Task: estimate the HSE06 on r2SCAN geometries result for a Zn atom (neighbours O at 1.87, 1.88 and 1.94 Å; nearest metal Ga at 2.68 Å; 2.35 Å from the defect) at an O vacancy (charge +1; the missing O was bonded to 1 In, 1 Ga and 1 Zn; nearest metals Ga at 1.6 Å, Zn at 2.4 Å, In at 3.3 Å, Zn at 3.3 Å and Zn at 3.4 Å) in amorphous InGaZnO4 of low density (5.24 g/cm³) (remark: not checked against measurements; a learned potential made the glass; the isotropic part lacks core polarization; this form is never the stable one in HSE06).
Answer: zinc-67 isotropic hyperfine constant 9.3 MHz, smallest-magnitude principal value of the ⁶⁷Zn hyperfine tensor 5.3 MHz, principal ⁶⁷Zn hyperfine coupling constant of intermediate magnitude 6.2 MHz and ⁶⁷Zn hyperfine principal value (largest in magnitude) 16.3 MHz

Q: What does DFT (r2SCAN) give for a Zn atom (neighbours O at 1.95, 1.98, 2.01 and 2.26 Å; nearest metal Zn at 2.83 Å; 2.08 Å from the defect) at an O vacancy (charge +1; the missing O was bonded to 2 In and 2 Zn; nearest metals In at 2.0 Å, Zn at 2.1 Å, In at 2.5 Å, Zn at 2.6 Å and Zn at 3.4 Å) in amorphous In-Zn-O with In:Zn = 1:5 (remark: not checked against measurements; a learned potential made the glass; it may ionize in a larger cell; the isotropic part lacks core polarization; this form is never the stable one in HSE06)?
A: The zinc-67 isotropic hyperfine constant is 15.1 MHz, the smallest-magnitude principal value of the ⁶⁷Zn hyperfine tensor is 13.6 MHz, the principal ⁶⁷Zn hyperfine coupling constant of intermediate magnitude is 14.6 MHz and the ⁶⁷Zn hyperfine principal value (largest in magnitude) is 17.1 MHz.

Q: What does DFT (r2SCAN) give for a Zn atom (neighbours O at 1.91, 1.96, 1.99 and 2.17 Å; nearest metal Ga at 2.85 Å; 4.55 Å from the defect) at an O vacancy (charge +1; the missing O was bonded to 2 Ga and 1 Zn; nearest metals Ga at 1.8 Å, Zn at 2.5 Å, Ga at 2.7 Å, Zn at 3.6 Å and Ga at 3.7 Å) in amorphous Ga-Zn-O with Ga:Zn = 1:1 (remark: not checked against measurements; a learned potential made the glass; the isotropic part lacks core polarization; this form is never the stable one in HSE06)?
A: The zinc-67 isotropic hyperfine constant is 12.7 MHz, the smallest-magnitude principal value of the ⁶⁷Zn hyperfine tensor is 12.1 MHz, the principal ⁶⁷Zn hyperfine coupling constant of intermediate magnitude is 12.3 MHz and the ⁶⁷Zn hyperfine principal value (largest in magnitude) is 13.6 MHz.

Q: What does LAK on r2SCAN geometries give for a Zn atom (neighbours O at 1.94, 1.95, 1.98 and 2.18 Å; nearest metal Ga at 2.78 Å; 2.96 Å from the defect) at interstitial H (charge 0; as H on metal; nearest metals Zn at 1.8 Å, Ga at 2.8 Å, Zn at 2.9 Å, Zn at 3.0 Å and Zn at 3.2 Å) in amorphous In-Ga-Zn oxide (In:Ga:Zn = 1:3:6) (remark: a learned potential made the glass; the structure isn't a minimum in HSE06; the isotropic part lacks core polarization; this form is never the stable one in HSE06)?
A: The zinc-67 isotropic hyperfine constant is -5.4 MHz, the smallest-magnitude principal value of the ⁶⁷Zn hyperfine tensor is -5.3 MHz, the principal ⁶⁷Zn hyperfine coupling constant of intermediate magnitude is -5.4 MHz and the ⁶⁷Zn hyperfine principal value (largest in magnitude) is -5.5 MHz.

Q: What does LAK on r2SCAN geometries give for a Zn atom (neighbours O at 1.95, 1.98 and 2.01 Å; nearest metal Zn at 2.88 Å; 1.91 Å from the defect) with the most spin in its sphere at an O vacancy (charge +1; the missing O was bonded to 4 Zn; nearest metals Zn at 1.9 Å, Zn at 2.1 Å, Zn at 2.3 Å, Zn at 2.4 Å and Zn at 3.4 Å) in amorphous In-Zn-O with In:Zn = 1:3 (remark: not checked against measurements; a learned potential made the glass; the structure isn't a minimum in HSE06; it may ionize in a larger cell; the isotropic part lacks core polarization; this form is never the stable one in HSE06)?
A: The zinc-67 isotropic hyperfine constant is 270 MHz, the smallest-magnitude principal value of the ⁶⁷Zn hyperfine tensor is 260 MHz, the principal ⁶⁷Zn hyperfine coupling constant of intermediate magnitude is 262 MHz and the ⁶⁷Zn hyperfine principal value (largest in magnitude) is 287 MHz.

Q: What does DFT (r2SCAN) give for a Zn atom (neighbours O at 1.91, 1.94, 1.98 and 2.15 Å; H at 1.98 Å; nearest metal Zn at 2.82 Å; 1.98 Å from the defect) at an O vacancy holding two H (charge +1; as two H on metals; the missing O was bonded to 1 In and 3 Zn; nearest metals Zn at 2.0 Å, Zn at 2.1 Å, In at 2.2 Å, Zn at 2.8 Å and Zn at 3.3 Å) in amorphous indium gallium zinc oxide with an atomic ratio of In:Ga:Zn = 3:1:1 (remark: a learned potential made the glass; the structure isn't a minimum in HSE06; the isotropic part lacks core polarization; this form is never the stable one in HSE06)?
A: The zinc-67 isotropic hyperfine constant is -48.3 MHz, the smallest-magnitude principal value of the ⁶⁷Zn hyperfine tensor is -38.8 MHz, the principal ⁶⁷Zn hyperfine coupling constant of intermediate magnitude is -44.2 MHz and the ⁶⁷Zn hyperfine principal value (largest in magnitude) is -61.9 MHz.

Task: estimate the HSE06 on r2SCAN geometries result for a Zn atom (neighbours O at 1.88, 1.91 and 1.96 Å; nearest metal Zn at 2.99 Å; 2.03 Å from the defect) at an O vacancy (charge +1; the missing O was bonded to 1 Ga and 2 Zn; nearest metals Ga at 1.7 Å, Zn at 1.9 Å, Zn at 2.0 Å, Ga at 3.1 Å and Zn at 3.2 Å) in amorphous Ga-Zn-O with Ga:Zn = 1:5 (remark: not checked against measurements; a learned potential made the glass; the isotropic part lacks core polarization; this form is never the stable one in HSE06).
Answer: zinc-67 isotropic hyperfine constant 14.5 MHz, smallest-magnitude principal value of the ⁶⁷Zn hyperfine tensor 8.9 MHz, principal ⁶⁷Zn hyperfine coupling constant of intermediate magnitude 11.2 MHz and ⁶⁷Zn hyperfine principal value (largest in magnitude) 23.4 MHz

Q: What does HSE06 on r2SCAN geometries give for a Zn atom (neighbours O at 1.87, 1.89 and 1.97 Å; nearest metal Zn at 2.87 Å; 1.81 Å from the defect) at an O vacancy (charge +1; the missing O was bonded to 1 Ga and 3 Zn; nearest metals Ga at 1.7 Å, Zn at 1.8 Å, Zn at 2.6 Å, Zn at 2.6 Å and Zn at 3.5 Å) in amorphous Ga-Zn-O with Ga:Zn = 1:2 (remark: not checked against measurements; a learned potential made the glass; the isotropic part lacks core polarization; this form is never the stable one in HSE06)?
A: The zinc-67 isotropic hyperfine constant is 46.6 MHz, the smallest-magnitude principal value of the ⁶⁷Zn hyperfine tensor is 37.7 MHz, the principal ⁶⁷Zn hyperfine coupling constant of intermediate magnitude is 41.3 MHz and the ⁶⁷Zn hyperfine principal value (largest in magnitude) is 60.8 MHz.

Task: estimate the DFT (r2SCAN) result for a Zn atom (neighbours O at 1.92, 1.98, 1.98 and 2.00 Å; H at 1.70 Å; nearest metal Zn at 2.83 Å; 1.7 Å from the defect) at interstitial H (charge 0; as H on metal; nearest metals Zn at 1.7 Å, In at 2.3 Å, In at 2.5 Å, In at 3.1 Å and Zn at 3.2 Å) in amorphous indium gallium zinc oxide with an atomic ratio of In:Ga:Zn = 5:1:6 (remark: a learned potential made the glass; the structure isn't a minimum in HSE06; the isotropic part lacks core polarization; this form is never the stable one in HSE06).
Answer: zinc-67 isotropic hyperfine constant -59.8 MHz, smallest-magnitude principal value of the ⁶⁷Zn hyperfine tensor -37.2 MHz, principal ⁶⁷Zn hyperfine coupling constant of intermediate magnitude -64.6 MHz and ⁶⁷Zn hyperfine principal value (largest in magnitude) -77.7 MHz

Q: What does DFT (r2SCAN) give for a Zn atom (neighbours O at 2.00, 2.02, 2.02, 2.08 and 2.25 Å; nearest metal Zn at 2.97 Å; 2.31 Å from the defect) at interstitial H (charge 0; as H on metal; nearest metals Zn at 1.7 Å, Zn at 2.3 Å, Ga at 2.9 Å, Ga at 3.2 Å and Ga at 3.3 Å) in amorphous In-Ga-Zn oxide (In:Ga:Zn = 3:2:1) (remark: a learned potential made the glass; the structure isn't a minimum in HSE06; the isotropic part lacks core polarization; this form is never the stable one in HSE06)?
A: The zinc-67 isotropic hyperfine constant is -9.0 MHz, the smallest-magnitude principal value of the ⁶⁷Zn hyperfine tensor is -6.0 MHz, the principal ⁶⁷Zn hyperfine coupling constant of intermediate magnitude is -10.2 MHz and the ⁶⁷Zn hyperfine principal value (largest in magnitude) is -10.7 MHz.

Q: What does DFT (r2SCAN) give for a Zn atom (neighbours O at 1.95, 2.03 and 2.04 Å; H at 1.73 Å; nearest metal Zn at 2.81 Å; 1.73 Å from the defect) at an O vacancy holding one H (charge 0; as H on metal; the missing O was bonded to 1 In and 2 Zn; nearest metals Zn at 1.8 Å, Zn at 1.8 Å, In at 2.6 Å, Ga at 3.3 Å and Ga at 3.7 Å) in amorphous indium gallium zinc oxide with an atomic ratio of In:Ga:Zn = 1:2:1 (remark: not checked against measurements; a learned potential made the glass; the isotropic part lacks core polarization; this form is never the stable one in HSE06)?
A: The zinc-67 isotropic hyperfine constant is -10.3 MHz, the smallest-magnitude principal value of the ⁶⁷Zn hyperfine tensor is -8.4 MHz, the principal ⁶⁷Zn hyperfine coupling constant of intermediate magnitude is -10.7 MHz and the ⁶⁷Zn hyperfine principal value (largest in magnitude) is -11.9 MHz.

Q: What does DFT (r2SCAN) give for a Zn atom (neighbours O at 1.92, 1.94, 1.95 and 2.08 Å; nearest metal Zn at 2.80 Å; 2.45 Å from the defect) at interstitial H (charge 0; as H on metal; nearest metals Zn at 1.9 Å, Zn at 2.5 Å, Ga at 2.5 Å, Zn at 2.7 Å and Ga at 3.0 Å) in amorphous indium gallium zinc oxide with an atomic ratio of In:Ga:Zn = 1:3:2 (remark: a learned potential made the glass; the structure isn't a minimum in HSE06; the isotropic part lacks core polarization; this form is never the stable one in HSE06)?
A: The zinc-67 isotropic hyperfine constant is -10.5 MHz, the smallest-magnitude principal value of the ⁶⁷Zn hyperfine tensor is -9.6 MHz, the principal ⁶⁷Zn hyperfine coupling constant of intermediate magnitude is -10.8 MHz and the ⁶⁷Zn hyperfine principal value (largest in magnitude) is -11.0 MHz.

Task: estimate the LAK on r2SCAN geometries result for a Zn atom (neighbours O at 1.96, 1.97, 1.97 and 1.98 Å; H at 2.09 Å; nearest metal Zn at 2.96 Å; 2.09 Å from the defect) at interstitial H (charge 0; as H on metal; nearest metals Zn at 1.8 Å, Zn at 2.1 Å, Ga at 2.4 Å, Zn at 2.4 Å and Zn at 2.9 Å) in amorphous In-Ga-Zn oxide (In:Ga:Zn = 1:1:4) (remark: a learned potential made the glass; the isotropic part lacks core polarization; this form is never the stable one in HSE06).
Answer: zinc-67 isotropic hyperfine constant -17.2 MHz, smallest-magnitude principal value of the ⁶⁷Zn hyperfine tensor -12.4 MHz, principal ⁶⁷Zn hyperfine coupling constant of intermediate magnitude -19.3 MHz and ⁶⁷Zn hyperfine principal value (largest in magnitude) -19.9 MHz

Q: What does HSE06 on r2SCAN geometries give for a Zn atom (neighbours O at 1.92, 1.96, 1.97 and 1.98 Å; nearest metal Ga at 2.87 Å; 4.61 Å from the defect) at an O vacancy (charge +1; the missing O was bonded to 3 Ga; nearest metals Ga at 1.6 Å, Ga at 1.9 Å, Ga at 2.1 Å, Zn at 3.2 Å and Ga at 3.2 Å) in amorphous Ga-Zn oxide (Ga:Zn = 2:1) (remark: not checked against measurements; a learned potential made the glass; the isotropic part lacks core polarization; this form is never the stable one in HSE06)?
A: The zinc-67 isotropic hyperfine constant is 9.3 MHz, the smallest-magnitude principal value of the ⁶⁷Zn hyperfine tensor is 8.0 MHz, the principal ⁶⁷Zn hyperfine coupling constant of intermediate magnitude is 8.4 MHz and the ⁶⁷Zn hyperfine principal value (largest in magnitude) is 11.4 MHz.

Q: What does HSE06 on r2SCAN geometries give for a Zn atom (neighbours O at 1.87, 1.90 and 1.93 Å; nearest metal Ga at 2.86 Å; 1.94 Å from the defect) at an O vacancy (charge +1; the missing O was bonded to 2 In and 2 Zn; nearest metals Zn at 1.9 Å, In at 2.0 Å, In at 2.5 Å, Zn at 3.0 Å and Ga at 3.4 Å) in amorphous In-Ga-Zn oxide (In:Ga:Zn = 1:1:2) (remark: not checked against measurements; a learned potential made the glass; the isotropic part lacks core polarization; this form is never the stable one in HSE06)?
A: The zinc-67 isotropic hyperfine constant is 28.6 MHz, the smallest-magnitude principal value of the ⁶⁷Zn hyperfine tensor is 22.2 MHz, the principal ⁶⁷Zn hyperfine coupling constant of intermediate magnitude is 23.6 MHz and the ⁶⁷Zn hyperfine principal value (largest in magnitude) is 39.9 MHz.

Task: estimate the DFT (r2SCAN) result for a Zn atom (neighbours O at 1.98, 1.99, 2.09, 2.10 and 2.11 Å; nearest metal Zn at 2.86 Å; 4.25 Å from the defect) at an O vacancy holding two H (charge +1; as two H on metals; the missing O was bonded to 3 In; nearest metals In at 2.1 Å, In at 2.1 Å, In at 2.2 Å, Zn at 3.3 Å and Zn at 3.4 Å) in amorphous In-Zn oxide (In:Zn = 5:1) (remark: a learned potential made the glass; the structure isn't a minimum in HSE06; the isotropic part lacks core polarization; this form is never the stable one in HSE06).
Answer: zinc-67 isotropic hyperfine constant -23.8 MHz, smallest-magnitude principal value of the ⁶⁷Zn hyperfine tensor -19.3 MHz, principal ⁶⁷Zn hyperfine coupling constant of intermediate magnitude -20.9 MHz and ⁶⁷Zn hyperfine principal value (largest in magnitude) -31.1 MHz